Simulation summary

Calculations on Pd2As (Cmc21) (geometry optimized at the r²SCAN level, axis convention a < c < b) with DFT-r2SCAN yield a ballistic conductance per area (across the (111) plane) of 0.296 ×10¹⁵ S/m².

With LAK, we obtain for YPdSi (Pmmn) (geometry optimized at the r²SCAN level, axis convention a < c < b) a ballistic conductance per area (across the (111) plane) of 0.336 ×10¹⁵ S/m².

With r2SCAN with spin–orbit coupling, we obtain for TaIrTe4 (Pmn21) (r2SCAN structure, axes a < b < c) (remark: without dispersion, so weakly bound layers or chains may lie too far apart; its Fermi surface is small, so slight doping could change this greatly) a ballistic conductance per area (across the (111) plane) of 0.0421 ×10¹⁵ S/m².

With LAK, we obtain for low-temperature LaIr2Si2 (cell and coordinates from the r²SCAN meta-GGA) a ballistic conductance per area (across the (001) plane) of 0.524 ×10¹⁵ S/m², a ballistic conductance per area (across the (100) plane) of 0.311 ×10¹⁵ S/m², a ballistic conductance per area (across the (110) plane) of 0.301 ×10¹⁵ S/m², a ballistic conductance per area (across the (101) plane) of 0.356 ×10¹⁵ S/m² and a ballistic conductance per area (across the (111) plane) of 0.331 ×10¹⁵ S/m².

With DFT-PBEsol, we obtain for Zr3AlN (Cmcm) (geometry optimized at the r²SCAN level, axis convention a < c < b) a ballistic conductance per area (across the (111) plane) of 0.655 ×10¹⁵ S/m².

Calculations on ZrBi (Cmcm) (relaxed using the r2SCAN functional, a the shortest axis and c the longest) with DFT-HSE06 yield a ballistic conductance per area (across the (111) plane) of 0.239 ×10¹⁵ S/m².

With DFT-HSE06, we obtain for PdBi (Cmc21) (r2SCAN-relaxed structure, b < a < c) a ballistic conductance per area (across the (001) plane) of 0.481 ×10¹⁵ S/m², a ballistic conductance per area (across the (100) plane) of 0.498 ×10¹⁵ S/m², a ballistic conductance per area (across the (010) plane) of 0.492 ×10¹⁵ S/m², a ballistic conductance per area (across the (110) plane) of 0.526 ×10¹⁵ S/m², a ballistic conductance per area (across the (101) plane) of 0.491 ×10¹⁵ S/m² and a ballistic conductance per area (across the (011) plane) of 0.506 ×10¹⁵ S/m².

Calculations on CaGa2 (P63/mmc) (r2SCAN structure) with DFT-HSE06 yield a ballistic conductance per area (across the (0001) plane) of 0.0643 ×10¹⁵ S/m², a ballistic conductance per area (across the (10-10) plane) of 0.101 ×10¹⁵ S/m², a ballistic conductance per area (across the (11-20) plane) of 0.101 ×10¹⁵ S/m² and a ballistic conductance per area (across the (10-11) plane) of 0.0941 ×10¹⁵ S/m².